Simulation summary

The (001) surface plane of Ni3Ge2 (Pnma) (slab: large) was studied in RPBE, where its adsorption energy of atomic hydrogen at the GGA-RPBE level equals -0.48 eV, its adsorption energy of atomic chlorine at the GGA-RPBE level equals -0.76 eV and its hydrogen adsorption energy minus chlorine adsorption energy calculated with the RPBE functional equals 0.28 eV.